Calculated properties

1. fluorinated monoclinic HfO$_{2}$(-111) with a surface F density of 18.3 × 10¹⁴ cm⁻², surface F atom (bonded to Hf; 0.5 Å below the adsorbate-free surface's top heavy atom) beside intact adsorbed BF3, coverage = 0.76/nm2: r2SCAN+rVV10 (remark: the surface is metastable, as it has a lower form; a bond of the surface opens) d_F-Hf 1.91 Å